Simulation summary

Crystal; Symmetry; System; Functional; Remark; Result; lab value
HfZrCo2Cd; C2, #5; -; PBEsol+DMFT; -; "largest long-lived d-shell local moment in the paramagnetic state 0.213 μ_B; maximum instantaneous local moment of a d shell 1.439 μ_B; mass enhancement factor 1.270"; -
MgO; P63/m; -; GGA-PBEsol; -; "C33 170.4 GPa; C44 37.38 GPa; Poisson's ratio (Voigt–Reuss–Hill average) 0.340; longitudinal acoustic velocity (polycrystalline average) 7.781 km/s; vt (polycrystal) 3.834 km/s; Debye temperature from elastic constants 527.9 K"; "MgO (Fm-3m): Debye temperature 941 K; MgO (periclase, Fm-3m): transverse speed of sound 6.05 km/s (298 K, isotropic aggregate (VRH)); MgO (phase not stated): Poisson's ratio 0.18 (zero pressure); MgO (rock salt, Fm-3m): longitudinal speed of sound 9.709 km/s (293 K, Hill average of single-crystal constants, resonance)"
TiV2CN2; P-3m1, #164; -; GGA-PBEsol; without LO-TO splitting; top zone-centre optical mode 691 cm⁻¹; -
ZnPt2Ga; I4/mmm, #139; -; WC; -; "average DOS within approximately ±0.2 eV of the Fermi level 0.225 states/eV per atom; average Fermi velocity 10.74 10⁵ m/s; direction-averaged Drude plasma frequency 7.219 eV; Drude ħω_p (ab-plane component) 5.914 eV; Drude plasma frequency for light polarized along c 9.295 eV; mean ρ0 × λ over crystal directions 11.15 10⁻¹⁶ Ω m²"; -
NbMoN; P31m, #157; -; TM; -; average DOS within approximately ±0.2 eV of the Fermi level 0.627 states/eV per atom; -
rhombohedral perovskite BiAlO3; -; applied [1-100]–[11-20] shear of +4.5%; GGA-PBEsol; -; "lowest zone-centre optic mode frequency (negative when imaginary) 78.02 cm⁻¹; mean electronic dielectric constant ε∞ 6.220; directionally averaged long-wavelength refractive index 2.494"; -
CuPt-ordered GaAs0.5P0.5; -; -; r²SCAN; -; "lowest zone-centre optic mode frequency (negative when imaginary) 73.93 cm⁻¹; average lattice thermal conductivity at 300 K 42.14 W m⁻¹ K⁻¹; phonon thermal conductivity perpendicular to the c-axis at 300 K 43.42 W m⁻¹ K⁻¹; c-axis phonon thermal conductivity κph at T = 300 K 39.58 W m⁻¹ K⁻¹; direction-averaged lattice contribution to the thermal conductivity at 300 K with every element isotopically pure 43.39 W m⁻¹ K⁻¹"; GaAs0.5P0.5 (alloy, F-43m): thermal conductivity 0.14 W/(cm K), or 14 W/(m K) (polycrystal, 273 K, Te-, Se- or Si-doped, n = 2-4e18 cm-3)
LiZrRhSn; F-43m, #216; -; GGA-PBEsol; -; static dielectric constant 28.7; -
ordered Ta0.5Nb0.5Ru; P4/mmm, #123; -; GGA-PBEsol; -; "unit-cell parameter a 3.028 angstrom; c-axis lattice parameter 6.786 angstrom; mass per unit volume 12.70 g/cm3; average nearest-neighbor distance 2.697 angstrom"; -
Al3N2As; I-4m2; -; HSE; doubtful; calculated band gap 0.25 eV; -
GaAl3N4; R-3m; -2% biaxial strain in the (0001) plane; HSE06+BSE; -; BSE refractive index at 589 nm 2.329; -
ordered In0.2Ga0.4Al0.4P; I-4m2, #119; -; r²SCAN; without LO-TO splitting; top zone-centre optical mode 455 cm⁻¹; -
HfNiCuSi2; I-4m2, #119; -; GGA-PBEsol; -; E_form -0.66 eV atom⁻¹; -
HfRu2Si2; I4/mmm; -; r²SCAN; -; "mass per unit volume 9.463 g/cm3; average nearest-neighbor distance 2.484 angstrom; unit-cell parameter a 4.069 angstrom; c-axis lattice parameter 9.261 angstrom; average distance from the Ru site to its 4 nearest neighbors 2.336 angstrom"; -
MgZn2Te3; P-3m1, #164; -; MACE-MPA-0 (machine-learned potential); -; E_form -0.39 eV atom⁻¹; -
TiGaAl2; I4/mmm, #139; -; PET-OMat-S (machine-learned potential); -; E_form -0.40 eV atom⁻¹; -
MoN2; P6422, #181; -; r2SCAN+D3(BJ); -; E_form -0.10 eV atom⁻¹; -
PtRuAl2; Fm-3m, #225; -; GGA-PBEsol; -; cell volume per atom 13.5 Å^3/atom; -
ordered HgS0.25Se0.25Te0.5; P-42m, #111; -; PET-MAD-S 1.6 (machine-learned potential); -; cell volume per atom 31.6 Å^3/atom; -
Na2LiSbSe4; I-4, #82; -; LDA; doubtful: it relaxed to a cell whose proportions differ from the given one's by over 8%; E_form -0.73 eV atom⁻¹; -
PtPdAgSi; P4mm, #99; -; r²SCAN; -; "average DOS within approximately ±0.2 eV of the Fermi level 0.253 states/eV per atom; average Fermi velocity 8.007 10⁵ m/s; direction-averaged Drude plasma frequency 6.095 eV; Drude ħω_p (ab-plane component) 6.142 eV; Drude plasma frequency for light polarized along c 6.001 eV; mean ρ0 × λ over crystal directions 12.55 10⁻¹⁶ Ω m²"; -
NbNiAl2; Pmmn; -; GGA-PBEsol; -; incompressibility 155 GPa; -
B3AlN3As; Cm, #8; -; N12; -; average DOS within approximately ±0.2 eV of the Fermi level 0.067 states/eV per atom; -
PdPbF6; R-3, #148; -; r²SCAN; without LO-TO splitting; top zone-centre optical mode 560 cm⁻¹; -
ordered Ge0.5Sn0.5O2; P2/c, #13; -; B1WC; -; calculated band gap 3.17 eV; -
hexagonal Pd2Ge; P-62m, #189; applied [0001]–[11-20] shear of +3.6%; SevenNet-l3i5 (machine-learned potential); -; lowest zone-centre optic mode frequency (negative when imaginary) 37.24 cm⁻¹; -
Si7C; P-4m2, #115; at a pressure of 5 GPa; HSE; -; cell volume per atom 16.6 Å^3/atom; -
LuAu2Si2; I4/mmm, #139; -; TM; -; average DOS within approximately ±0.2 eV of the Fermi level 0.208 states/eV per atom; -
InGeSb2; R-3m, #166; -; LAK; -; "average DOS within approximately ±0.2 eV of the Fermi level 0.534 states/eV per atom; average Fermi velocity 9.347 10⁵ m/s"; -
ordered AgI0.75Br0.25; I-42m, #121; -; r2SCAN+D3(BJ); -; "lowest zone-centre optic mode frequency (negative when imaginary) 15.67 cm⁻¹; mean electronic dielectric constant ε∞ 4.551; directionally averaged long-wavelength refractive index 2.133"; -
Ag6InSn; P-6m2; -; HSE; -; cell volume per atom 18.9 Å^3/atom; -
Cs2KInBr2Cl2; P2/m, #10; -; PET-OMAD-S (machine-learned potential); -; E_form -1.61 eV atom⁻¹; -